Computed values

Formula; Space group; Case; Theory; Remark; Classical electron trapping barrier from configuration-coordinate potential energy curves, defect charge -2 before capture [eV]; Marcus barrier for electron capture in charge state -2 [eV]
monoclinic HfO2; P21/c; Rh on Hf's site, net spin 1 μB at charge -2 and 0 μB at charge -3, in a metastable form at charge -2; HSE06; such barriers missed their lab check, and real ones can be far lower; 0.12; 0.10